Calculated properties

[r2SCAN+rVV10] CoPtF6(10-10) surface [#148], 7.2 Å film: largest on-site spin moment = 2.947 μB